Computed values

MgRhSi2 (010) (Cmcm), 4.5 Å thick layer
functional: r2SCAN
D(E) averaged from about 0.2 eV below to about 0.2 eV above E_F: 0.753 states/eV per atom